First-principles data

compound & space group & functional & energy at which direct absorption first reaches 1 per micrometre [eV] & calculated E$_{onset}$ − E$_g$ [eV] & energy at which direct absorption first reaches 10 per micrometre [eV] & direct absorption coefficient at 589 nm [per μm] & η$_{max}$ of an ideal 0.5 μm thick solar cell (direct transitions only) [%] \\
\hline
Ba4CoI2O12 & R-3m & r2SCAN shifted to the HSE06 gap & 3.52 & 0.52 & 4.52 & 0.00 & 0.9 \\